Computed values

We ran r²SCAN on HSE06 geometries on a beryllium–zinc defect pair (Be(Ga)–Zn(Ga)) in α-GaN (charge -1, spin 1/2, about C1 symmetry, nucleus: Ga with 4 N at 1.95 to 1.97 Å, 4.59 Å from the atom with the most spin) (remark: the isotropic part lacks core polarization; in a test radical the isotropic part was over 25% off the all-electron value) and found that its Fermi contact term for ⁶⁹Ga is 0.25 MHz and its axial hyperfine coupling constant b of ⁶⁹Ga (with A∥ = a + 2b) is 4.80 MHz.